Relaxed structures from a DFT study of N on P's site at the In core of the 90° Shockley partial in InP (F-43m)

They can include metastable forms and reference structures, such as a clean host or a free molecule. Learned potentials proposed many of the starting structures, and made any amorphous part.

The defect in the dipole's cell (In288NP287), relaxed in r2SCAN:
576
Lattice="20.4103 -20.5032 0.021 22.9027 20.5032 -0.0398 0 0 16.707" pbc="T T T"
P 21.134 -7.264 0.002
P 28.302 -7.266 0.002
In 8.957 -6.355 0.006
In 23.543 -6.401 0
In 30.702 -6.433 0.023
P 30.782 -3.865 0.01
P 37.699 -3.929 0
P 23.688 -3.838 -0.005
In 8.19 0.358 0
P 36.877 2.942 -0.008
P 22.067 2.988 -0.013
In 17.376 3.9 -0.004
In 24.484 3.866 -0.014
P 17.443 6.444 0.004
P 24.599 6.422 -0.007
P 31.881 6.372 0.035
In 19.834 7.284 -0.005
In 27.019 7.27 0
In 34.3 7.278 -0.015
P 12.647 9.786 -0.014
P 19.846 9.836 0.003
P 27.054 9.831 -0.007
In 15.041 10.623 0.031
In 22.241 10.698 -0.011
In 29.471 10.696 0.008
P 22.191 13.257 -0.016
P 29.444 13.255 -0.022
In 17.393 14.025 -0.004
In 24.596 14.112 -0.024
In 19.646 17.494 -0.032
P 3.561 -0.446 0.05
In 31.866 3.791 0.111
P 15.007 13.173 0.088
In 14.535 0.595 0.202
In 33.186 -3.087 0.29
P 33.935 -0.614 0.903
In 12.05 0.598 1.473
P 36.008 -0.626 1.743
P 12.751 -3.719 1.932
In 12.669 -6.295 2.028
P 30.049 -0.496 2.006
In 25.381 0.446 1.99
In 40.859 0.448 2.036
P 11.422 3.04 2.016
In 6.76 3.877 2.023
In 13.784 3.941 2.047
In 9.064 7.275 2.029
In 23.253 17.511 2.038
P 22.856 20.057 2.039
P 17.626 -17.507 2.088
In 20.04 -16.65 2.092
P 19.913 -14.096 2.092
P 27.084 -14.075 2.063
In 15.028 -13.261 2.096
In 22.322 -13.247 2.089
P 15.03 -10.682 2.089
P 22.285 -10.688 2.088
P 29.448 -10.685 2.077
In 31.858 -9.903 2.088
In 10.211 -9.753 2.112
In 17.459 -9.821 2.092
In 24.684 -9.825 2.091
P 31.845 -7.363 2.093
P 17.509 -7.253 2.095
P 24.717 -7.268 2.088
P 10.226 -7.167 2.098
In 19.937 -6.404 2.09
In 27.117 -6.424 2.086
P 27.222 -3.863 2.077
P 5.234 -3.822 2.099
P 20.08 -3.842 2.087
In 36.52 -3.14 2.104
In 22.508 -2.968 2.075
In 29.619 -3.039 2.094
In 7.65 -2.914 2.097
In 15.275 -2.926 2.058
P 15.904 -0.441 2.117
P 22.938 -0.427 2.055
In 4.794 0.424 2.125
In 18.276 0.424 2.107
P 4.392 2.969 2.069
P 18.506 2.982 2.084
P 25.705 2.993 2.061
In 35.543 3.733 2.077
In 28.16 3.827 2.072
In 20.898 3.854 2.083
P 35.501 6.333 2.062
P 21.005 6.411 2.086
P 28.242 6.394 2.081
P 13.84 6.475 2.081
In 30.674 7.245 2.131
In 16.245 7.262 2.093
In 23.404 7.282 2.084
P 16.247 9.809 2.115
P 23.437 9.841 2.082
P 30.704 9.825 2.094
In 18.638 10.663 2.092
In 25.847 10.7 2.081
P 18.59 13.217 2.094
P 25.815 13.26 2.07
In 20.976 14.089 2.075
In 28.233 14.122 2.072
P 20.858 16.647 2.053
In 34.226 -6.541 2.223
P 7.247 -0.38 2.24
P 33.032 2.891 2.249
P 34.17 -4.001 2.411
In 32.352 0.421 2.65
P 12.322 -0.423 3.856
In 28.826 0.429 4.038
In 37.091 0.435 3.993
P 13.857 -7.182 4.149
In 11.635 -2.885 4.089
P 26.44 -0.439 4.13
P 39.574 -0.435 4.056
In 1.144 0.43 4.15
P 14.92 2.971 4.12
P 36.848 2.98 4.149
P 7.873 3.094 4.141
In 39.292 3.842 4.13
In 10.261 3.935 4.114
P 10.255 6.478 4.12
P 24.453 16.649 4.141
In 19.656 17.528 4.132
P 21.23 -17.523 4.18
In 23.631 -16.666 4.183
P 16.273 -14.101 4.179
P 23.508 -14.111 4.179
In 25.906 -13.265 4.172
In 18.697 -13.246 4.179
P 11.416 -10.671 4.194
P 18.671 -10.684 4.177
P 25.855 -10.709 4.174
In 28.25 -9.878 4.17
In 13.831 -9.765 4.171
In 21.088 -9.833 4.176
P 21.133 -7.272 4.175
P 28.247 -7.334 4.175
In 30.659 -6.596 4.187
In 16.307 -6.363 4.183
In 23.538 -6.402 4.172
In 9.027 -6.231 4.192
P 30.641 -4.07 4.166
P 37.717 -3.9 4.204
P 16.425 -3.8 4.191
P 23.671 -3.844 4.167
P 9.058 -3.626 4.194
In 3.956 -2.99 4.183
In 18.892 -2.965 4.179
In 26.08 -2.986 4.161
P 3.549 -0.449 4.173
P 19.357 -0.434 4.237
In 14.716 0.398 4.195
In 21.787 0.436 4.178
P 29.354 2.949 4.183
P 22.085 2.987 4.166
In 17.308 3.829 4.163
In 24.502 3.858 4.155
P 17.407 6.389 4.18
P 24.615 6.42 4.165
P 31.877 6.356 4.243
In 19.802 7.249 4.173
In 34.307 7.246 4.163
In 12.652 7.285 4.169
In 27.033 7.283 4.166
P 12.642 9.826 4.175
P 19.829 9.806 4.177
P 27.08 9.851 4.164
In 15.051 10.613 4.211
In 22.223 10.679 4.17
In 29.502 10.734 4.174
P 22.178 13.237 4.163
P 29.509 13.314 4.157
In 17.397 14.045 4.188
In 24.582 14.094 4.156
In 31.848 3.777 4.333
P 15.029 13.154 4.265
In 8.369 0.576 4.377
In 32.927 -3.125 4.489
P 32.252 -0.633 5.129
In 10.85 0.586 5.652
P 30.172 -0.631 5.949
P 36.124 -0.498 6.135
In 40.83 0.433 6.149
In 29.58 -3.126 6.238
In 25.353 0.46 6.248
P 11.428 3.035 6.177
In 13.818 3.854 6.224
In 28.126 3.858 6.245
P 13.834 6.411 6.239
In 9.066 7.269 6.223
P 25.805 13.242 6.243
In 20.977 14.096 6.249
In 28.222 14.1 6.242
P 20.853 16.657 6.228
In 23.249 17.523 6.235
P 22.864 20.072 6.198
P 17.603 -17.517 6.262
In 20.024 -16.664 6.268
P 19.902 -14.105 6.269
P 27.084 -14.081 6.276
In 22.314 -13.257 6.27
In 15.07 -13.217 6.269
P 15.047 -10.651 6.259
P 22.276 -10.697 6.267
P 29.449 -10.686 6.262
In 31.853 -9.882 6.289
In 10.213 -9.757 6.283
In 17.475 -9.81 6.266
In 24.675 -9.833 6.257
P 17.522 -7.25 6.26
P 24.703 -7.278 6.261
P 31.845 -7.339 6.299
P 10.227 -7.171 6.278
In 27.106 -6.452 6.264
In 19.947 -6.403 6.263
In 12.669 -6.299 6.262
P 5.214 -3.851 6.267
P 27.186 -3.896 6.26
P 20.086 -3.847 6.265
P 12.738 -3.719 6.266
In 22.513 -2.977 6.262
In 36.512 -3.048 6.274
In 7.619 -2.922 6.302
In 15.24 -2.91 6.302
P 7.001 -0.437 6.32
P 22.946 -0.439 6.266
In 4.632 0.417 6.3
In 18.111 0.43 6.311
P 4.382 2.974 6.258
P 18.48 2.976 6.256
P 25.687 3.004 6.255
In 20.885 3.839 6.25
In 6.76 3.867 6.264
In 35.635 3.857 6.281
P 20.999 6.4 6.259
P 28.232 6.417 6.263
P 35.55 6.42 6.26
In 16.229 7.243 6.271
In 23.401 7.268 6.252
In 30.662 7.272 6.307
P 16.243 9.794 6.298
P 23.434 9.828 6.255
P 30.7 9.844 6.271
In 18.636 10.648 6.266
In 25.844 10.683 6.252
P 18.597 13.201 6.266
In 34.237 -6.531 6.367
P 15.649 -0.374 6.424
P 33.217 2.946 6.432
P 34.194 -3.985 6.485
In 33.844 0.469 6.822
P 10.584 -0.45 8.018
In 29.126 0.439 8.193
In 37.362 0.408 8.169
In 25.894 -13.205 8.343
P 25.871 -10.655 8.347
In 28.276 -9.823 8.345
P 13.886 -7.225 8.331
In 26.096 -2.96 8.343
In 11.271 -2.919 8.258
P 39.748 -0.453 8.279
P 26.64 -0.431 8.262
In 21.755 0.439 8.333
P 7.929 2.947 8.332
P 36.877 2.942 8.346
P 22.067 2.988 8.344
P 29.391 2.982 8.313
P 14.994 3.1 8.337
In 10.284 3.876 8.281
In 17.369 3.896 8.349
In 24.484 3.866 8.341
In 39.294 3.855 8.324
P 10.251 6.427 8.303
P 24.598 6.421 8.348
In 12.652 7.24 8.327
In 19.831 7.281 8.349
P 12.646 9.784 8.34
P 27.054 9.83 8.347
In 22.24 10.696 8.345
P 22.19 13.255 8.338
P 29.443 13.254 8.342
In 17.392 14.025 8.349
In 24.595 14.111 8.332
P 24.496 16.668 8.326
In 19.646 17.494 8.321
P 21.223 -17.526 8.359
In 23.625 -16.672 8.369
P 16.279 -14.089 8.361
P 23.513 -14.11 8.359
In 18.702 -13.238 8.36
P 18.674 -10.677 8.357
P 11.402 -10.634 8.395
In 13.837 -9.793 8.355
In 21.09 -9.826 8.356
P 21.134 -7.264 8.356
P 28.302 -7.266 8.354
In 8.956 -6.358 8.374
In 16.325 -6.39 8.355
In 23.543 -6.401 8.353
In 30.702 -6.433 8.376
P 30.782 -3.865 8.361
P 37.698 -3.929 8.352
P 8.858 -3.808 8.444
P 16.439 -3.835 8.372
P 23.688 -3.838 8.35
In 4.022 -2.978 8.386
In 18.897 -2.987 8.362
P 19.348 -0.455 8.352
P 3.559 -0.446 8.432
In 1.127 0.422 8.363
In 8.195 0.361 8.411
P 17.44 6.44 8.358
P 31.881 6.371 8.395
In 27.018 7.27 8.353
In 34.3 7.278 8.355
P 19.844 9.834 8.357
In 15.04 10.622 8.385
In 29.471 10.695 8.359
P 15.006 13.173 8.441
In 31.866 3.79 8.468
In 33.186 -3.087 8.641
In 14.519 0.589 8.557
P 33.934 -0.614 9.255
In 12.031 0.571 9.842
P 36.007 -0.627 10.095
P 12.651 -3.718 10.339
In 25.383 0.448 10.345
P 17.626 -17.506 10.442
In 20.04 -16.65 10.448
P 19.914 -14.096 10.446
P 27.082 -14.06 10.417
In 22.323 -13.248 10.445
P 15.034 -10.683 10.447
P 22.286 -10.69 10.441
P 29.448 -10.682 10.429
In 31.858 -9.902 10.441
In 17.463 -9.823 10.448
In 24.685 -9.825 10.441
P 31.844 -7.362 10.446
P 24.719 -7.268 10.439
In 19.939 -6.406 10.447
In 27.119 -6.424 10.438
In 12.656 -6.291 10.379
P 27.225 -3.864 10.429
In 22.513 -2.968 10.434
In 29.622 -3.039 10.447
In 15.206 -2.928 10.444
P 30.051 -0.496 10.36
P 22.941 -0.427 10.413
In 40.852 0.448 10.391
P 4.406 2.946 10.427
P 11.418 3.026 10.373
P 18.498 2.976 10.437
P 25.708 2.996 10.416
In 35.544 3.731 10.433
In 28.162 3.833 10.427
In 6.755 3.897 10.378
In 13.778 3.933 10.403
In 20.891 3.852 10.438
P 35.505 6.33 10.423
P 21.004 6.409 10.44
P 28.245 6.402 10.436
P 13.838 6.468 10.436
In 9.065 7.277 10.382
In 16.242 7.258 10.447
In 23.404 7.283 10.439
P 23.441 9.842 10.436
In 18.635 10.66 10.447
In 25.852 10.705 10.436
P 18.587 13.214 10.447
P 25.818 13.265 10.424
In 20.973 14.086 10.429
In 28.231 14.142 10.435
P 20.847 16.643 10.41
In 23.238 17.509 10.401
P 22.846 20.054 10.399
In 15.03 -13.261 10.452
In 10.198 -9.707 10.494
P 17.512 -7.256 10.453
P 10.202 -7.103 10.498
P 5.309 -3.806 10.494
P 20.086 -3.845 10.452
In 36.518 -3.141 10.455
P 15.877 -0.451 10.479
In 4.83 0.393 10.504
In 18.255 0.419 10.466
In 30.676 7.257 10.487
P 16.245 9.805 10.469
P 30.705 9.841 10.451
In 34.226 -6.541 10.575
P 33.033 2.89 10.604
In 7.805 -2.996 10.723
P 7.301 -0.439 10.656
P 34.168 -4.001 10.762
In 32.353 0.42 11.004
P 12.238 -0.526 12.203
In 37.087 0.431 12.346
In 11.292 -2.983 12.447
P 39.568 -0.436 12.409
In 28.829 0.432 12.391
P 21.235 -17.522 12.533
In 23.644 -16.678 12.536
P 16.276 -14.103 12.533
P 23.51 -14.12 12.532
In 25.901 -13.256 12.525
In 18.699 -13.247 12.532
P 11.417 -10.658 12.548
P 18.676 -10.687 12.531
P 25.853 -10.702 12.527
In 28.25 -9.876 12.523
In 13.834 -9.757 12.525
In 21.091 -9.835 12.529
P 21.138 -7.275 12.528
P 28.248 -7.332 12.528
P 13.85 -7.177 12.503
In 30.66 -6.595 12.54
In 16.3 -6.368 12.536
In 23.542 -6.405 12.525
In 9.019 -5.963 12.543
P 30.642 -4.07 12.52
P 16.409 -3.805 12.544
P 23.68 -3.847 12.52
N 9.005 -3.687 12.535
In 3.957 -3.013 12.536
In 18.88 -2.966 12.532
In 26.087 -2.986 12.515
P 3.542 -0.469 12.523
P 26.444 -0.438 12.483
In 1.144 0.431 12.502
In 14.648 0.358 12.545
In 21.783 0.438 12.531
P 14.9 2.943 12.473
P 22.086 2.99 12.519
P 29.356 2.952 12.537
P 36.849 2.976 12.502
P 7.876 3.136 12.496
In 17.291 3.813 12.515
In 39.291 3.841 12.483
In 10.273 3.945 12.469
In 24.504 3.865 12.508
P 17.401 6.377 12.533
P 24.624 6.43 12.518
P 10.259 6.486 12.474
In 19.796 7.243 12.526
In 12.656 7.29 12.522
In 27.043 7.304 12.52
In 34.306 7.254 12.517
P 12.642 9.83 12.528
P 19.827 9.801 12.53
P 27.102 9.879 12.518
In 22.222 10.675 12.524
In 29.526 10.788 12.527
P 22.175 13.233 12.516
P 29.548 13.385 12.51
In 17.396 14.045 12.542
In 24.578 14.091 12.51
P 24.449 16.645 12.494
In 19.646 17.527 12.486
P 37.709 -3.901 12.557
P 19.35 -0.435 12.589
P 31.878 6.362 12.596
In 15.051 10.614 12.565
P 15.028 13.155 12.618
In 8.376 0.639 12.746
In 31.849 3.781 12.686
In 32.928 -3.125 12.842
P 32.253 -0.633 13.483
In 10.857 0.597 14.007
P 30.174 -0.631 14.302
In 7.781 -3.008 14.369
P 36.124 -0.499 14.49
In 40.825 0.433 14.5
P 11.439 3.041 14.531
P 22.857 20.071 14.544
P 17.603 -17.517 14.614
In 20.024 -16.664 14.619
P 19.903 -14.106 14.623
P 27.081 -14.063 14.631
In 22.315 -13.258 14.62
In 15.072 -13.217 14.621
P 15.051 -10.652 14.608
P 22.277 -10.698 14.621
P 29.449 -10.681 14.615
In 31.853 -9.88 14.643
In 17.479 -9.813 14.617
In 24.676 -9.833 14.613
In 10.2 -9.71 14.608
P 17.525 -7.254 14.609
P 24.705 -7.278 14.617
P 10.2 -7.104 14.584
In 27.107 -6.452 14.619
In 19.949 -6.405 14.614
In 12.654 -6.292 14.616
P 27.188 -3.897 14.615
P 5.292 -3.837 14.577
P 20.093 -3.849 14.607
P 12.642 -3.715 14.57
In 29.582 -3.126 14.593
In 22.519 -2.977 14.61
In 36.51 -3.048 14.63
In 15.178 -2.911 14.622
P 7.037 -0.516 14.615
P 22.949 -0.438 14.615
In 4.669 0.387 14.627
In 25.355 0.463 14.599
P 4.395 2.953 14.608
P 18.475 2.972 14.607
P 25.689 3.008 14.607
In 20.882 3.838 14.601
In 6.754 3.892 14.617
In 13.826 3.859 14.577
In 28.128 3.864 14.597
In 35.636 3.854 14.632
P 13.837 6.415 14.592
P 20.999 6.4 14.611
P 28.235 6.425 14.615
P 35.554 6.416 14.606
In 16.231 7.245 14.623
In 9.067 7.274 14.577
In 23.402 7.269 14.604
P 23.438 9.83 14.608
P 30.7 9.861 14.62
In 18.636 10.648 14.619
In 25.849 10.688 14.604
P 18.596 13.201 14.619
P 25.808 13.247 14.595
In 20.975 14.095 14.602
In 28.219 14.118 14.585
P 20.844 16.655 14.579
In 23.237 17.521 14.58
P 31.845 -7.338 14.653
In 34.236 -6.53 14.721
In 18.095 0.427 14.657
In 30.664 7.284 14.657
P 16.243 9.795 14.65
P 34.193 -3.985 14.84
P 15.625 -0.381 14.767
P 33.218 2.946 14.785
In 33.844 0.469 15.177
P 10.591 -0.44 16.382
In 29.126 0.44 16.546
In 37.362 0.408 16.523
P 8.858 -3.806 16.636
In 11.275 -2.912 16.619
P 39.749 -0.453 16.633
P 26.64 -0.431 16.614
In 10.284 3.878 16.628
P 21.223 -17.526 16.708
In 23.624 -16.672 16.708
P 16.279 -14.089 16.714
P 23.513 -14.11 16.708
In 18.702 -13.238 16.713
In 25.894 -13.204 16.704
P 18.674 -10.677 16.711
P 25.871 -10.654 16.705
P 11.401 -10.634 16.708
In 13.836 -9.792 16.701
In 21.09 -9.826 16.709
In 28.276 -9.822 16.701
P 13.884 -7.223 16.675
In 16.324 -6.39 16.698
P 16.442 -3.835 16.674
In 4.027 -2.978 16.681
In 18.899 -2.986 16.693
In 26.096 -2.96 16.696
P 19.349 -0.454 16.692
In 1.129 0.423 16.7
In 21.755 0.44 16.679
P 7.928 2.946 16.665
P 29.39 2.982 16.664
P 15.002 3.106 16.69
In 39.295 3.855 16.677
P 10.251 6.429 16.655
In 12.652 7.241 16.679
P 24.499 16.669 16.655
